formula; symmetry; theory; tuned share of exact exchange at short range [%]; spread of the Wannier function that it's tuned on [Å²]
Cu2CdSiSe3S; #8; an optimally tuned hybrid (PBE-based); 27.3; 0.71
In2SeS2; #109; an optimally tuned hybrid (PBE-based); 34.5; 2.30
MgTe; #216; an optimally tuned hybrid (PBE-based); 42.0; 2.84
AgZnInTe3; #8; an optimally tuned hybrid (PBE-based); 30.0; 3.24
Y4Ti3GeO14; #166; an optimally tuned hybrid (PBE-based); 24.6; 1.10
NaSrHfNbO6; #216; an optimally tuned hybrid (PBE-based); 25.2; 1.09
kesterite Ag2ZnSnTe4; -; an optimally tuned hybrid (PBE-based); 30.6; 3.14
La17Bi6ScO36; #1; an optimally tuned hybrid (PBE-based); 22.0; 1.58
HfGeO4; #141; an optimally tuned hybrid (PBE-based); 28.2; 1.03
SrAgP; #194; an optimally tuned hybrid (PBE-based); 19.2; 3.65
ZrSn2O6; #136; an optimally tuned hybrid (PBE-based); 25.4; 0.96
ordered Mg0.25Zn0.75Te; #121; an optimally tuned hybrid (PBE-based); 35.9; 3.33
NbVO5; #129; an optimally tuned hybrid (PBE-based); 20.9; 1.20
α-As2Se3; -; an optimally tuned hybrid (PBE-based); 25.2; 2.94
ordered Mg0.75Cd0.25Se; #31; an optimally tuned hybrid (PBE-based); 39.5; 2.51
Rb2AgNbS4; #70; an optimally tuned hybrid (PBE-based); 26.8; 2.31
Ag2GeO3; #19; an optimally tuned hybrid (PBE-based); 39.0; 0.72
defect chalcopyrite CdIn2Te4; -; an optimally tuned hybrid (PBE-based); 30.2; 3.57
InAlO3; #194; an optimally tuned hybrid (PBE-based); 32.1; 0.97
RbCuHfS3; #63; an optimally tuned hybrid (PBE-based); 30.0; 2.34
Ca4ZnO5; #79; an optimally tuned hybrid (PBE-based); 26.7; 1.20
Mg2CdSe3; #36; an optimally tuned hybrid (PBE-based); 38.1; 2.62
Ba2ZnGe2OS6; #113; an optimally tuned hybrid (PBE-based); 34.1; 2.28
Ga2GeTe; #122; an optimally tuned hybrid (PBE-based); 23.7; 4.47